Simulation summary

1. reaction 3 IrCl(CO)3(g) + 13/4 Si2H6(g) → Ir3Si5(s) + 3/2 SiCl2(g) + 9 CO(g) + 39/4 H2(g): RPBE//rev-vdW-DF2 (remark: this method missed its lab check, putting depositions too far uphill) reaction energy without zero-point or thermal corrections 0.77 eV, free energy of reaction, ΔG_r, at 200 °C and a partial pressure of 1 bar for each gas -7.94 eV, free energy of reaction, ΔG_r, at 300 °C and a partial pressure of 1 bar for each gas -9.56 eV, free energy of reaction, ΔG_r, at 400 °C and a partial pressure of 1 bar for each gas -11.19 eV
2. a-InGaZnO4 at a low density of 4.75 g/cm³, O atom (bonded to 2 In and 1 Ga; to 2 In, 1 Ga and 1 Zn without the defect; 2.31 Å from the defect) at an O vacancy (charge +2; the missing O was bonded to 2 In and 1 Ga; nearest metals In at 2.1 Å, In at 2.3 Å, Ga at 2.7 Å, Ga at 3.3 Å and Ga at 3.9 Å): LAK on r2SCAN geometries (remark: such values missed their lab check; a learned potential made the glass) C_Q(¹⁷O) 3.71 MHz
3. freestanding ZrO2 membrane with (111) faces and 5 cation layers, derived from the monoclinic P21/c polymorph, with 6 H2O taken up on each face per 49 Å² cell: r2SCAN+rVV10 (remark: not checked against measurements) layer-averaged bond length for cation layer 1 (layer 1 outermost, both faces averaged) 2.146 Å, layer-averaged bond length for cation layer 2 (layer 1 outermost, both faces averaged) 2.138 Å, layer-averaged bond length for cation layer 3 (layer 1 outermost, both faces averaged) 2.140 Å
4. missing O atom with 2 F atoms added, near the boundary of amorphous Al2O3 on amorphous InGaZnO4, 0.2 Å into the amorphous InGaZnO4 from interface 1: HISS (remark: one site in one model; not checked against measurements) passivation energy gain relative to 2 free F atoms (positive = bound), for charge +1 both with and without the added atoms 8.03 eV, passivation energy gain relative to 2 free F atoms (positive = bound), for charge 0 both with and without the added atoms 9.20 eV, total detachment energy of 2 F to free atoms, Fermi level at the conduction band edge of amorphous InGaZnO4 9.20 eV
5. monoclinic HfO2 (P21/c), N on O's site, on the O site with 3 Hf neighbours at a mean 2.08 Å, net spin 1 μB at charge 0 and 0 μB at charge -1, in a metastable form at charge -1: DD-r2SCAN (remark: one charge is never the lowest (negative U); the host also self-traps holes; such values missed their lab check) emission FWHM at 0 K for hole capture in charge state -1 0.54 eV
6. aqueous cleavage of the Si-O bond of Si(OSi(OH)3)F2-OSi(OH)3 (a cluster model of SiO2) by H3PO4, 3 further explicit waters, etchant at 1 mol/L, associative path: LC-ωPBE-D3(BJ)/SMD//B3LYP-D4 (remark: this method missed its lab check) complexation free energy at 25 °C (reactant complex minus separated reactants) 16.5 kJ mol⁻¹, relative Gibbs energy of the intermediate adduct (25 °C, separated reactants taken as zero) 15.5 kJ mol⁻¹, Gibbs free energy of TS2 (Si–O bond cleavage with 2 H transfers) relative to the separated reactants at 25 °C 43.4 kJ mol⁻¹, Gibbs free energy of the product complex relative to the separated reactants at 25 °C 29.2 kJ mol⁻¹
7. protolytic elimination of HF from AlF3 + HCl to form AlClF2 in the gas phase: transition-state theory with Eckart tunneling on CCSD(T)//ωB97X-D3(BJ) (remark: the same calculation in ωB97M-V missed its lab check on rates; in ωB97M-V at 300 °C it's limited by the products' separation, so only an upper bound; overstated, as the saddle lies below the reactants) common logarithm of the high-pressure limiting rate coefficient in cm³ molecule⁻¹ s⁻¹ at 100 °C -12.6, common logarithm of the high-pressure limiting rate coefficient in cm³ molecule⁻¹ s⁻¹ at 200 °C -11.9, common logarithm of the high-pressure limiting rate coefficient in cm³ molecule⁻¹ s⁻¹ at 300 °C -11.7, common logarithm of the high-pressure limiting rate coefficient in cm³ molecule⁻¹ s⁻¹ at 400 °C -11.7
8. Mo(110)-(2×1) with 0.5 ML of O in threefold hollow sites, C atom (in C2H6N; bonded to 3 H and N; one of 2 alike) of the adsorbed product of the step Ti(NMe2)4 → Ti(NMe2)3* + NMe2*, coverage 0.89 per nm²: r2SCAN ΔSCF on r2SCAN+rVV10 geometries (remark: not checked against measurements; the product may have lower forms) Fermi-referenced C 1s BE plus the adsorbate-free surface's work function, minus the 1s BE of carbon bonded to 3 H and N in gas-phase TDMAT -0.55 eV, initial-state part of the C 1s shift (relative to C bonded to 3 H and N in gaseous Ti(NMe2)4, after adding the adsorbate-free surface's work function) 1.59 eV, final-state (screening) part of the C 1s shift (relative to C bonded to 3 H and N in gaseous Ti(NMe2)4, after adding the adsorbate-free surface's work function) -2.14 eV